Simulation summary

Task: estimate the r2SCAN result for intermetallic CoAg2Al3 in P3m1, No. 156 (non-spin-polarized).
Answer: density of states within about 0.4 eV of the Fermi level 0.537 states/eV per atom

Task: estimate the r2SCAN result for Zr3NbMo2N6 (zirconium niobium molybdenum nitride) in Cm, No. 8 ((010) in-plane biaxial strain of +1%).
Answer: density of states within about 0.4 eV of the Fermi level 0.244 states/eV per atom, energy relative to the unstrained cell 4.052 meV/atom and mean in-plane stress, positive in tension 5.741 GPa

Task: estimate the SCAN result for Ti3V2Ge3 (titanium vanadium germanide) in P6_3/mcm, No. 193 (ε_[0001] = +1.6%, uniaxial).
Answer: density of states within about 0.4 eV of the Fermi level 0.684 states/eV per atom

Q: What does r2SCAN give for intermetallic Co2Al5 in P6_3/mmc, No. 194?
A: The density of states within about 0.4 eV of the Fermi level is 0.256 states/eV per atom.

Q: What does PBEsol give for L12 NiPt3 in Pm-3m, No. 221?
A: The density of states within about 0.4 eV of the Fermi level is 1.460 states/eV per atom and the largest spin moment on one atom is 0.901 μB.

Task: estimate the LDA result for ZrTa7Si8 in Pmmm.
Answer: density of states within about 0.4 eV of the Fermi level 0.408 states/eV per atom

Task: estimate the PBEsol result for HfMo2N3 (hafnium molybdenum nitride) in P6_3/mmc, No. 194 (+3% biaxial strain parallel to (11-20), zero out-of-plane strain).
Answer: density of states within about 0.4 eV of the Fermi level 0.361 states/eV per atom, energy relative to the unstrained cell 45.63 meV/atom and mean in-plane stress, positive in tension 22.32 GPa

Task: estimate the r2SCAN result for Sn4PtTe10 (tin platinum telluride) in P-3m1, No. 164 (pressurized to 6 GPa).
Answer: density of states within about 0.4 eV of the Fermi level 0.435 states/eV per atom